compound & space group & case & functional & result \\
\hline
CuCd & Pm$\bar{3}$m & - & DFT (r2SCAN) & calculated band gap 0.00 eV \\
BaRe$_{2}$O$_{8}$ & P$\bar{3}$m1 & - & DFT (r2SCAN) & net moment 0.00 μB/atom \\
SrTe$_{3}$ & Pm$\bar{3}$n & - & r²SCAN+rVV10 & density 6.38 g/cm³; cohesive energy 3.11 eV/atom; states at Fermi level 0.979 per eV per atom \\
Na$_{2}$Pd$_{3}$O$_{4}$ & Immm & - & hybrid DFT (HSE06) & calculated least direct gap 2.01 eV \\
CaGeH & P4/nmm & - & DFT (r2SCAN) & net moment 0.00 μB/atom \\
Li$_{2}$MgS$_{2}$ & P$\bar{3}$m1 & temperature: 300, bands: hse06, carriers: holes, doping: 19 & derived from HSE06 and from r²SCAN's bands fitted to HSE06's (with spin-orbit coupling) & calculated band gap with spin-orbit coupling 4.62 eV \\
MoCu2Al4 & I4/mmm & - & a learned potential, at 300 K with vibrations, on a structure that the potential relaxed and DFT didn't & volume at 300 K with vibrations by a learned potential 15.46 Å³ per atom \\
half-Heusler LiMgN & - & - & DFT (r2SCAN) & energy of formation -0.78 eV/atom \\